Calculated properties

PbHg<sub>2</sub>Zn<sub>3</sub>Se<sub>6</sub> in Cm
functional: revPBE
calculated largest spacing between adjacent energy levels near the Fermi level: 1.233 eV
calculated energy gap between occupied and unoccupied states: 1.233 eV